amorphous SiO2 surface bearing 4.1 OH per square nanometre, etch step (*O)2Si(OH)2 + HF(g) + H2O(g) → (*O)2SiF(OH) + H2O(g) + H2O(g) (HF replacing OH, with H2O as the proton's relay), Si site with initial Si–O bond lengths of 1.60, 1.63, 1.64 and 1.64 Å, cell area 1.45 nm² by transition-state theory on r2SCAN+rVV10 (remark: this method missed its lab check on barriers; one patch of a glass that a learned potential made; one site of one small amorphous model; the products lie above the transition state; the surface is metastable, as it has a lower form) -> log10 of the rate constant of crossing the barrier in s⁻¹ (from the adsorbed state, 25 °C) 1.6, log10 of the rate constant of crossing the barrier in s⁻¹ (from the adsorbed state, 250 °C) 5.6, log10 of the rate constant of crossing the barrier in s⁻¹ (from the adsorbed state, 600 °C) 7.8
otherwise clean Si(001)-(2×1) with one subsurface Sn atom directly below the reaction site, reaction H* + H* → H2(g) (recombinative desorption) at the two atoms of one dimer (Si-H and Si-H), surface cell area 2.36 nm² by transition-state theory on rev-vdW-DF2//r2SCAN+rVV10 (remark: r2SCAN+rVV10 missed its lab check on barriers) -> log10 of the rate constant of crossing the barrier in s⁻¹ (400 °C) -3.4, log10 of the rate constant of crossing the barrier in s⁻¹ (600 °C) 0.5, log10 of the rate constant of crossing the barrier in s⁻¹ (800 °C) 3.0, log10 of the rate constant of crossing the barrier in s⁻¹ (1000 °C) 4.6
β-Si3N4(0001) with 6.0 NH2 and 6.0 NH per nm², etch step (*N)2(*NH)Si(CH3) + HF(g) + H2O(g) → (*N)2(*NH)SiF + CH4(g) + H2O(g) (HF replacing CH3, with H2O as the proton's relay), 1.50 nm² cell by transition-state theory on HSE06-D3(BJ)//r2SCAN+rVV10 (remark: r2SCAN+rVV10 missed its lab check on barriers) -> log10 of the rate constant of crossing the barrier in s⁻¹ (from the adsorbed state, 25 °C) -21.1, log10 of the rate constant of crossing the barrier in s⁻¹ (from the adsorbed state, 250 °C) -6.8, log10 of the rate constant of crossing the barrier in s⁻¹ (from the adsorbed state, 600 °C) 0.9
otherwise hydrogen-terminated 4H-SiC(0001) surface with steps one bilayer high, reaction CH3* → CH2* + H* (decomposition of an adsorbed fragment; the group's H moves to a surface C atom that is two bonds from its site) at two neighbouring atoms of a step's edge (C-CH3 and bare C), surface cell area 2.62 nm² by transition-state theory on r2SCAN+rVV10 (remark: this method missed its lab check on barriers) -> log10 of the rate constant of crossing the barrier in s⁻¹ (1100 °C) 8.3, log10 of the rate constant of crossing the barrier in s⁻¹ (1350 °C) 9.0, log10 of the rate constant of crossing the barrier in s⁻¹ (1600 °C) 9.6
InN(10-10) surface without adsorbates, reaction Si (adatom) + In (top layer) → Si (top layer) + In (adatom) (an adatom's exchange into the top layer), surface cell area 1.61 nm² by transition-state theory on r2SCAN+rVV10 (remark: not checked against measurements; a carrier lies partly on the slab's underside; its electronic state is in doubt) -> log10 of the rate constant of crossing the barrier in s⁻¹ (from an intermediate, 400 °C) 5.6, log10 of the rate constant of crossing the barrier in s⁻¹ (from an intermediate, 550 °C) 6.9, log10 of the rate constant of crossing the barrier in s⁻¹ (from an intermediate, 700 °C) 7.7
hydroxylated α-Al2O3(0001), with 15.3 bridging OH per nm², reaction O-H* + SiH3(NSi2H6) → O-SiH3* + disilazane (first ligand exchange), 1.37 nm² cell by transition-state theory on HSE06-D3(BJ)//r2SCAN+rVV10 (remark: r2SCAN+rVV10 missed its lab check on barriers) -> log10 of the rate constant of crossing the barrier in s⁻¹ (from the adsorbed state, 100 °C) 2.6, log10 of the rate constant of crossing the barrier in s⁻¹ (from the adsorbed state, 200 °C) 4.5, log10 of the rate constant of crossing the barrier in s⁻¹ (from the adsorbed state, 300 °C) 5.7, log10 of the rate constant of crossing the barrier in s⁻¹ (from the adsorbed state, 400 °C) 6.6
bare wurtzite ZnO(10-10), ligand transfer O* + NbCl5 → O-NbCl4* + Cl*, which hands Cl to a top Zn atom (originally bonded to 3 O), 1.34 nm² cell by transition-state theory on r2SCAN+rVV10 (remark: not checked against measurements; a higher saddle may lie on the way) -> log10 of the rate constant of crossing the barrier in s⁻¹ (from the adsorbed state, 150 °C) 10.6, log10 of the rate constant of crossing the barrier in s⁻¹ (from the adsorbed state, 250 °C) 11.0, log10 of the rate constant of crossing the barrier in s⁻¹ (from the adsorbed state, 350 °C) 11.3
AlN(10-10) passivated with NH2 on Al and H on N, one on each top-layer atom, reaction N-H* + N-AlMe(OiPr)* → (N)2Al(OiPr)* + CH4 (later ligand exchange; following N-H* + AlMe2(OiPr) → N-AlMe(OiPr)* + CH4; the grafted Al is bonded to one N and one NH2 of the surface), surface cell area 0.93 nm² by transition-state theory on RPBE//r2SCAN+rVV10 (remark: r2SCAN+rVV10 missed its lab check on barriers; may be largely strain) -> log10 of the rate constant of crossing the barrier in s⁻¹ (100 °C) -5.5, log10 of the rate constant of crossing the barrier in s⁻¹ (200 °C) -1.7, log10 of the rate constant of crossing the barrier in s⁻¹ (300 °C) 0.9, log10 of the rate constant of crossing the barrier in s⁻¹ (400 °C) 2.6
adsorbate-free Si(001)-2×1 with SB steps in the rebonded configuration, reaction SiH2Cl2(g) → SiHCl2* + H* (dissociative adsorption) at two neighbouring rebonded atoms at a step's foot (bare Si and bare Si), surface cell area 4.73 nm² by transition-state theory on r2SCAN+rVV10 (remark: this method missed its lab check on barriers; the steps were kept buckled, though a level form with spins is lower in some methods) -> log10 of the rate constant of crossing the barrier in s⁻¹ (from the adsorbed state, 800 °C) 11.2, log10 of the rate constant of crossing the barrier in s⁻¹ (from the adsorbed state, 1000 °C) 11.4
clean Si(001)-2×1, strained by −3.0% in its plane, reaction P (second layer) + Si (top layer) → P (top layer) + Si (second layer) (direct exchange between the top two layers; the two bonded atoms swap places directly, with no adatom or vacancy to help), 2.22 nm² cell by transition-state theory on r2SCAN+rVV10 (remark: not checked against measurements) -> log10 of the rate constant of crossing the barrier in s⁻¹ (400 °C) 4.1, log10 of the rate constant of crossing the barrier in s⁻¹ (600 °C) 6.2, log10 of the rate constant of crossing the barrier in s⁻¹ (800 °C) 7.6, log10 of the rate constant of crossing the barrier in s⁻¹ (1000 °C) 8.5
H:Si(001)-2×1, reaction SnCl2(g) + H* → SnHCl2* (insertion in a surface bond) at a surface Ge atom next to Si, 2.36 nm² surface cell by transition-state theory on rev-vdW-DF2//r2SCAN+rVV10 (remark: not checked against measurements) -> log10 of the rate constant of crossing the barrier in s⁻¹ (from the adsorbed state, 800 °C) 6.2, log10 of the rate constant of crossing the barrier in s⁻¹ (from the adsorbed state, 1000 °C) 7.3
clean Si0.75Ge0.25(001)-2×1, strained to the lattice of Si (−1.0%), reaction SiH4(g) → SiH3* + H* (dissociative adsorption) at the two atoms of one dimer (bare Ge and bare Ge), 2.36 nm² cell by transition-state theory on HSE06-D3(BJ)//r2SCAN+rVV10 (remark: r2SCAN+rVV10 missed its lab check on barriers; one random arrangement of the alloy) -> log10 of the rate constant of crossing the barrier in s⁻¹ (from the adsorbed state, 800 °C) 9.2, log10 of the rate constant of crossing the barrier in s⁻¹ (from the adsorbed state, 1000 °C) 9.7
hydroxylated (0001) slab of hexagonal La2O3 bearing 10.0 OH per square nanometer of surface, reaction O-H* + O-Hf(NEtMe)3* → (O)2Hf(NEtMe)2* + HNEtMe (later ligand exchange; following O-H* + Hf(NEtMe)4 → O-Hf(NEtMe)3* + HNEtMe; the grafted Hf is bonded to one O and one OH of the surface), surface cell area 1.20 nm² by transition-state theory on rev-vdW-DF2//r2SCAN+rVV10 (remark: r2SCAN+rVV10 missed its lab check on barriers) -> log10 of the rate constant of crossing the barrier in s⁻¹ (100 °C) 10.1, log10 of the rate constant of crossing the barrier in s⁻¹ (200 °C) 10.7, log10 of the rate constant of crossing the barrier in s⁻¹ (300 °C) 11.1, log10 of the rate constant of crossing the barrier in s⁻¹ (400 °C) 11.3
Ge(100)-(2×1), with one H on each dimer atom, reaction Ge-H* + Sn(NMe2)4 → Ge-Sn(NMe2)3* + HNMe2 (ligand exchange on a hydrogen-ended surface), 1.28 nm² cell by transition-state theory on rev-vdW-DF2//r2SCAN+rVV10 (remark: not checked against measurements) -> log10 of the rate constant of crossing the barrier in s⁻¹ (from the adsorbed state, 100 °C) 11.3, log10 of the rate constant of crossing the barrier in s⁻¹ (from the adsorbed state, 200 °C) 11.6, log10 of the rate constant of crossing the barrier in s⁻¹ (from the adsorbed state, 300 °C) 11.7, log10 of the rate constant of crossing the barrier in s⁻¹ (from the adsorbed state, 400 °C) 11.9
clean (0001) surface of Ru, reaction F* + BF2* → BF3 (ligand's removal by a reducing agent's fragment; following BF3 → BF2* + F*; the grafted B is bonded to one Ru of the surface), surface cell area 1.01 nm² by transition-state theory on r2SCAN+rVV10 (remark: not checked against measurements) -> log10 of the rate constant of crossing the barrier in s⁻¹ (100 °C) 9.2, log10 of the rate constant of crossing the barrier in s⁻¹ (200 °C) 9.8, log10 of the rate constant of crossing the barrier in s⁻¹ (300 °C) 10.2, log10 of the rate constant of crossing the barrier in s⁻¹ (400 °C) 10.5
otherwise H-covered Si(001)-2×1, with one As atom just under the site, reaction Si2H6(g) → SiH3* + SiH3* (dissociative adsorption) at the two atoms of one dimer (bare Si and bare Si), 2.36 nm² cell by transition-state theory on HSE06-D3(BJ)//r2SCAN+rVV10 (remark: r2SCAN+rVV10 missed its lab check on barriers; a lower path may exist) -> log10 of the rate constant of crossing the barrier in s⁻¹ (from the adsorbed state, 800 °C) 6.0, log10 of the rate constant of crossing the barrier in s⁻¹ (from the adsorbed state, 1000 °C) 7.1
GaN(0001) with H background coverage around the reaction site, reaction NH2* + H* → NH3(g) (recombinative desorption) at two neighbouring top atoms (B-NH2 and Ga-H), three-quarters of the surface atoms H-terminated, A = 1.05 nm² per cell by transition-state theory on ωB97M-V//r2SCAN+rVV10 (remark: r2SCAN+rVV10 missed its lab check on barriers; the products lie above the transition state; the reference surface relaxed to a lower form) -> log10 of the rate constant of crossing the barrier in s⁻¹ (700 °C) 4.2, log10 of the rate constant of crossing the barrier in s⁻¹ (900 °C) 5.7, log10 of the rate constant of crossing the barrier in s⁻¹ (1100 °C) 6.7
Rh(111) with 9.1 F per nm² on its terrace, etch step *RhF3 + *F → RhF4(g) (the Rh is an adatom, and takes F from the terrace), 0.99 nm² cell by transition-state theory on rev-vdW-DF2//r2SCAN+rVV10 (remark: not checked against measurements; its electronic state is in doubt; r2SCAN+rVV10's magnetism here may be an artefact; the products lie above the transition state) -> log10 of the rate constant of crossing the barrier in s⁻¹ (25 °C) 10.3, log10 of the rate constant of crossing the barrier in s⁻¹ (250 °C) 11.2, log10 of the rate constant of crossing the barrier in s⁻¹ (600 °C) 11.8
amorphous InGaZnO4 surface bearing 6.9 OH per square nanometre, etch step *Ga + *OH + HF(g) → *Ga-F + H2O(g) (HF turning OH into H2O, with its F going to Ga), surface unit cell of 1.16 nm² by transition-state theory on r2SCAN+rVV10 (remark: not checked against measurements; one patch of a glass that a learned potential made; the barrier may be largely the molecule's release from another site; the products lie above the transition state; the surface is metastable, as it has a lower form) -> log10 of the rate constant of crossing the barrier in s⁻¹ (from the adsorbed state, 25 °C) 8.4, log10 of the rate constant of crossing the barrier in s⁻¹ (from the adsorbed state, 250 °C) 9.9, log10 of the rate constant of crossing the barrier in s⁻¹ (from the adsorbed state, 600 °C) 10.7
InP(100)-(2×2), ending in P dimers with one H each, etch step *In + *PH + HF(g) + H2O(g) → *In-F + *PH-H + H2O(g) (HF splitting its H-F bond over In and PH, with H2O as the proton's relay), surface unit cell of 1.39 nm² by transition-state theory on ωB97M-V//r2SCAN+rVV10 (remark: not checked against measurements) -> log10 of the rate constant of crossing the barrier in s⁻¹ (from the adsorbed state, 25 °C) -4.2, log10 of the rate constant of crossing the barrier in s⁻¹ (from the adsorbed state, 250 °C) 2.5, log10 of the rate constant of crossing the barrier in s⁻¹ (from the adsorbed state, 600 °C) 6.1
Re(0001) with 3.8 Cl/nm² on the terrace, etch step *ReCl3 + *Cl → ReCl4(g) (the Re is an adatom, and takes Cl from the terrace), surface unit cell of 1.05 nm² by transition-state theory on r2SCAN+rVV10 (remark: not checked against measurements; a higher saddle may lie on the way; a structure isn't fully relaxed; the path was followed in a higher electronic state; the products lie above the transition state) -> log10 of the rate constant of crossing the barrier in s⁻¹ (25 °C) 0.1, log10 of the rate constant of crossing the barrier in s⁻¹ (250 °C) 5.6, log10 of the rate constant of crossing the barrier in s⁻¹ (600 °C) 8.6
Cu(100) with 1.0 Cl/nm² on the terrace, etch step *Cu + *Cl → CuCl(g) (the Cu is an adatom, and takes Cl from the terrace), surface unit cell of 1.01 nm² by transition-state theory on rev-vdW-DF2//r2SCAN+rVV10 (remark: not checked against measurements; a higher saddle may lie on the way; the products lie above the transition state) -> log10 of the rate constant of crossing the barrier in s⁻¹ (25 °C) 9.2, log10 of the rate constant of crossing the barrier in s⁻¹ (250 °C) 10.8, log10 of the rate constant of crossing the barrier in s⁻¹ (600 °C) 11.6
fluorinated β-Ga2O3(010), with 11.6 F per nm², ligand transfer F* + AlCl(CH3)2 → Cl* + AlF(CH3)2, which hands Cl to a top Ga atom (originally bonded to 3 F and 2 O), 1.37 nm² cell by transition-state theory on r2SCAN+rVV10 (remark: this method missed its lab check on barriers; a higher saddle may lie on the way; a lower path may exist; the products lie above the transition state; the surface is metastable, as it has a lower form) -> log10 of the rate constant of crossing the barrier in s⁻¹ (from the adsorbed state, 150 °C) 8.0, log10 of the rate constant of crossing the barrier in s⁻¹ (from the adsorbed state, 250 °C) 9.0, log10 of the rate constant of crossing the barrier in s⁻¹ (from the adsorbed state, 350 °C) 9.7
hydroxylated anatase TiO2(001), with 4.7 terminal OH per nm², reaction O-H* + AlMe3 → O-AlMe2* + CH4 (first ligand exchange), 1.28 nm² cell by transition-state theory on RPBE//r2SCAN+rVV10 (remark: r2SCAN+rVV10 missed its lab check on barriers) -> log10 of the rate constant of crossing the barrier in s⁻¹ (from the adsorbed state, 100 °C) 9.1, log10 of the rate constant of crossing the barrier in s⁻¹ (from the adsorbed state, 200 °C) 9.8, log10 of the rate constant of crossing the barrier in s⁻¹ (from the adsorbed state, 300 °C) 10.3, log10 of the rate constant of crossing the barrier in s⁻¹ (from the adsorbed state, 400 °C) 10.7